compound	space group	system	functional	distance from W to N (the 3 nearest N) [Å]	stretching force constant between W and N (the 3 nearest N) [eV/Å²]	distance from W to N (the 4th nearest N) [Å]	stretching force constant between W and N (the 4th nearest N) [eV/Å²]
wurtzite AlN	P6_3mc	W incorporated on the Al sublattice (W_Al), charge state +3	r2SCAN	1.88	25.1	1.88	23.5